BaMgZnSe3 (#63) by DFT-r2SCAN → direction-averaged hole mass m_h (harmonic mean) 0.513 m_e, ω_max(Γ) of the simulation cell 263.8 cm-1
KRbRuO2Cl4 (#119) by SCAN+rVV10 → formation energy per atom -1.47 eV atom⁻¹